Calculated properties

C1 Ge3 Si4(010) slab (space group Cm, no. 8), 5.5 Å thin film / LDA / electronic DOS in a window of about ±0.2 eV centered on the Fermi energy: 0.309 states/eV per atom
CdZnGeO4 (space group Pmma) / MACE-MPA-0+D3(BJ) (machine-learned potential) / bulk modulus B$_{0}$: 148 GPa